DFT results

| Compound | System | Method | Remark | Result |
|---|---|---|---|---|
| fluorinated monoclinic HfO2(-111), with 18.3 F per nm² | surface F atom (bonded to Hf, and to Mg of the adsorbate; 0.1 Å above the adsorbate-free surface's top heavy atom) beside intact adsorbed MgCp2, coverage 0.76 per nm² | r2SCAN on r2SCAN+rVV10 geometries | the surface is metastable, as it has a lower form; partly dissociated, with a bond stretched by over 18%; a bond of the surface opens | ground-state QTAIM charge of F -0.78 e; F Bader charge (core-hole state, incl. hole charge) -0.01 e |
| pristine AlN(10-10) | F atom (bonded to Al of the surface) of reacted F2 (split into 2 × F (on Al)), adsorbed at a surface density of 1.08 × 10¹⁴ per cm² | r2SCAN on r2SCAN+rVV10 geometries | other products may be lower | ground-state QTAIM charge of F -0.87 e; F Bader charge (core-hole state, incl. hole charge) -0.01 e; increase in the adsorbate's Bader electron population with the core hole (an overestimate of the charge transfer) 0.15 |
| germanium (100) surface in the 2×1 reconstruction with one hydrogen atom bonded to each dimer atom | F atom (in ClFH; bonded to Cl) of reacted ClF3 (split into ClF (on H) and 2 × F (on Ge)), adsorbed at a surface density of 0.78 × 10¹⁴ per cm² | r2SCAN on r2SCAN+rVV10 geometries | other products may be lower; less sure, as electrons probably drifted into a level that the hole pulls down | F Bader charge (core-hole state, incl. hole charge) 0.05 e; increase in the adsorbate's Bader electron population with the core hole (an overestimate of the charge transfer) 0.46 |
| fluorite CaF2 | Na substitutional on Ca next to an O substitutional on F, charge +2, atom: F with 1 O at 1.43 Å, 1 Na at 2.56 Å and 2 Ca at 2.62 to 2.66 Å, 1.4 Å from the defect | r²SCAN | HSE06 may give another structure | F Bader charge q (ground state) -0.19 e |